Computed values

Task: estimate the WC result for NiAg$_3$ in P4/mmm (uniaxial strain ∥ [110]: -1.5%, transverse dimensions constant).
Answer: Fermi velocity averaged over the Fermi surface 5.511 10⁵ m/s

Q: What does DFT-PBE give for AgSb$_3$ in Pm$\bar{3}$m (fixed AgBi$_3$ cell) (remark: doubtful)?
A: The Fermi velocity averaged over the Fermi surface is 5.724 10⁵ m/s.